DFT results

We ran r2SCAN meta-GGA on ZrTi3Zn (P-1) and found that its (ρλ)_max (worst transport axis) is 27.9 ×10⁻¹⁶ Ω m².
We ran r2SCAN+rVV10 on Cl8Ga2KTl (R-3, #148) and found that its energy above the convex hull is 7 meV atom⁻¹, its atomization energy per atom is 3.24 eV atom⁻¹, its calculated density is 3.26 g/cm³ and its formation energy per atom including spin-orbit coupling is -1.574 eV atom⁻¹.
When B4Ce2Ni5 (C2/m, #12) is calculated with r2SCAN meta-GGA, the logarithmic derivative of the magnetic moment with respect to volume is 3.35 and the bulk modulus is 143 GPa.
When BaI8Rb3Tl3 (R-3m, #166) is calculated with r2SCAN+rVV10, the Rb 4p orbital occupancy per atom is 6.0, the centroid of the occupied Rb 4p PDOS (E_VBM = 0) is -9.92 eV, the Tl 6s orbital occupancy per atom is 2.0, the centroid of the occupied Tl 6s PDOS (E_VBM = 0) is -3.62 eV, the Tl 6p orbital occupancy per atom is 0.9 and the Ba 5p orbital occupancy per atom is 6.0.
When GeMn2 (P-62m, #189) is calculated with r2SCAN meta-GGA, the spontaneous magnetization is 1.73 T and the spin polarization at the Fermi level is -61 %.
When Cu4LaSi2 (Cmmm, #65) is calculated with r2SCAN meta-GGA, the La 5d orbital occupancy per atom is 2.5, the normalized first moment of the occupied La 5d projected density of states about E_F is -2.72 eV, the La 4f orbital occupancy per atom is 0.2, the normalized first moment of the occupied La 4f projected density of states about E_F is -2.17 eV, the Cu 3d orbital occupancy per atom is 9.7 and the normalized first moment of the occupied Cu 3d projected density of states about E_F is -3.37 eV.
We ran r2SCAN+rVV10 on CaN2Sn2 (R-3m, #166) and found that its average electron effective mass is 0.96 mₑ.
We ran r2SCAN meta-GGA on ZrPd2Pt5 (I4/mmm) and found that its formation energy is -0.6 eV atom⁻¹.